compound, case, functional, remark, result
α-cristobalite SiO2 (101) with silanol number α_OH = 4.9 nm⁻² (single silanols), "surface O atom (bonded to H and Si, and to Hf of the adsorbate; level with the adsorbate-free surface's top heavy atom) beside reacted Hf(OiPr)4 (turned into C12H29HfO4 (with H from the slab, on O)), adsorbate coverage of 0.61 per nm²", HSE06 ΔSCF on r2SCAN+rVV10 geometries, "its lab check passed, but had no case like this; other products may be lower", "core-level O 1s binding energy (from the vacuum level of the adsorbate-free surface, calibrated to one measured line) 538.81 eV; core-level O 1s binding-energy shift (relative to the substrate's own line) 0.86 eV"
OH-terminated amorphous Al2O3 (7.2 OH nm⁻²), "O atom (bonded to C, and to Al of the surface) of intact adsorbed MeCHO, adsorbate coverage of 0.90 per nm²", HSE06 ΔSCF on r2SCAN+rVV10 geometries, "one small patch, and a learned potential made the glass; the surface is metastable, as it has a lower form; at best metastable, as a reacted form is lower; less sure, as electrons probably drifted into a level that the hole pulls down", "core-level O 1s binding energy (from the vacuum level of the adsorbate-free surface, calibrated to one measured line) 538.95 eV; core-level O 1s binding-energy shift (relative to the substrate's own line) 2.96 eV"
monoclinic HfO2(-111) hydroxylated to 2.3 bridged and 2.3 terminal OH groups/nm², "O atom (in C2H7OSi; bonded to H and Si, and to Hf of the surface) of the adsorbed product of the step O-SiMe2(NMe2)* + H2O → O-SiMe2(OH)* + HNMe2 (earlier: SiMe2(NMe2)2 binds at O-H and loses NMe2 as HNMe2), adsorbate coverage of 0.76 per nm²", r2SCAN ΔSCF on r2SCAN+rVV10 geometries, "its lab check passed, but had no case like this; the product may have lower forms", "core-level O 1s binding energy (from the vacuum level of the adsorbate-free surface, calibrated to one measured line) 538.27 eV; core-level O 1s binding-energy shift (relative to the substrate's own line) 3.07 eV; initial-state part of the O 1s shift (relative to the substrate's own line) 1.65 eV; final-state (screening) part of the O 1s shift (relative to the substrate's own line) 1.42 eV"
amorphous HfO2 between TiN(001) electrodes with 5.2 more O per nm², O atom (bonded to 2 Hf at 1.95 to 1.96 Å with an angle of 141°; 4.5 Å into the amorphous HfO2 from the electrode's outer plane) in a stack, LAK ΔSCF on r2SCAN geometries, "atoms' shifts narrowly missed their lab check; one small model of the interface; the stack has a lower, rebuilt form; the oxide's binding energies are probably too high", "core-level O 1s binding energy (from the Fermi level, calibrated to one measured line) 529.43 eV"
OH-terminated amorphous InGaZnO4 (6.9 OH nm⁻²), "surface O atom (bonded to H, Zn and Ga; donating an H bond to O; 0.5 Å below the adsorbate-free surface's top heavy atom) beside reacted MeOH (split into CH3O (on Ga) and H (on O)), adsorbate coverage of 0.86 per nm²", PBEsol ΔSCF on r2SCAN+rVV10 geometries, "its lab check passed, but had no case like this; one small patch, and a learned potential made the glass; the surface is metastable, as it has a lower form; other products may be lower", "core-level O 1s binding energy (from the vacuum level of the adsorbate-free surface, calibrated to one measured line) 536.21 eV; core-level O 1s binding-energy shift (relative to the substrate's own line) 1.57 eV"